Computed values

Task: estimate the DFT-LDA result for a (110) slab of tetragonal HZO in I4_1/a, #88 (7.1 Å slab).
Answer: ionization potential 6.03 eV

Task: estimate the optB88-vdW result for the (100) surface of MgHg3ZnTe5 in Imm2 (4.5 Å film).
Answer: ionization potential 5.37 eV